| Crystal | Method | Remark | Energy relative to the P6322 structure [meV/atom] |
|---|---|---|---|
| CdI2-type silicon(IV) sulfide | HSE06+D3(BJ) | doubtful: it includes the strain energy of another functional's geometry | -310.7 |